Sn2Pb3SeTe4 [#8], P-on-Te substitution (site 2 of 4), site fraction 1/12
functional: PBEsol
substitution energy E_sub: 1.2 eV

InYSe2 [#166], Ba-on-Y substitution, site fraction 1/7
functional: HSE06
remark: doubtful: it includes the strain energy of another functional's geometry
substitution energy E_sub: 1.5 eV

SnTi3 [#221], Bi-on-Sn substitution, site fraction 1/8
functional: MACE-MPA-0 (machine-learned potential)
substitution energy E_sub: 0.8 eV

NbTi3N4 [#221], Zr-on-Ti substitution, site fraction 1/12
functional: mBEEF
remark: doubtful: it includes the strain energy of another functional's geometry
substitution energy E_sub: 0.2 eV

La6In2NO [Fm-3m], Sn substituting for In, 1 in 8
functional: LDA
remark: doubtful: it includes the strain energy of another functional's geometry
substitution energy E_sub: -0.8 eV

Ni3Pt4Co3Fe6 [#65], Cr-on-Fe substitution (next to 2 Co, 4 Fe, 2 Ni and 4 Pt), site fraction 1/12
functional: PBEsol
remark: doubtful
substitution energy E_sub: -0.1 eV

MoTiSiGe [#25], Al-on-Ge substitution, site fraction 1/8
functional: HSE06
substitution energy E_sub: 0.2 eV

Zr4O [#148], Cl-on-O substitution (site 1 of 2), site fraction 1/6
functional: HSE06
substitution energy E_sub: 4.5 eV

AlGaZn2Ca [#119], Mg-on-Zn substitution, site fraction 1/10
functional: MACE-MPA-0 (machine-learned potential)
substitution energy E_sub: 0.7 eV

Ga4InBAs6 [#115], Al-on-In substitution, site fraction 1/4
functional: r2SCAN
substitution energy E_sub: -0.7 eV

Co5RuTa2 [#65], Pd-on-Ru substitution, site fraction 1/4
functional: r²SCAN+rVV10
substitution energy E_sub: -0.1 eV

Sn3Ge8Si3 [#1], Pb-on-Si substitution (next to 4 Ge), site fraction 1/6
functional: SG4
remark: doubtful: it includes the strain energy of another functional's geometry
substitution energy E_sub: 0.7 eV

ilmenite-type ZnGeO3, Si-on-Zn substitution, site fraction 1/8
functional: HSE06
substitution energy E_sub: 2.6 eV

SnHf2S5Se [#156], P-on-Se substitution, site fraction 1/4
functional: rev-vdW-DF2
substitution energy E_sub: 2.1 eV

monoclinic As2Se3, Co-on-As substitution (site 1 of 2), site fraction 1/16
functional: r²SCAN+rVV10
substitution energy E_sub: 1.2 eV

4H-ZnS [P63mc], Ru substituting for Zn (site 2 of 2), 1 in 16
functional: PBEsol
substitution energy E_sub: 3.5 eV